First-principles data

According to DFT-r2SCAN, tungsten at the [1-10] tilt Σ11 (113) symmetric coincidence-site-lattice grain boundary in FCC Rh (substitutional at the most compressed Rh site, one solute per 0.84 nm²) (remark: this method missed its lab check) has a ΔE_seg (bulk Rh substitutional reference, negative = exothermic segregation) of 0.03 eV.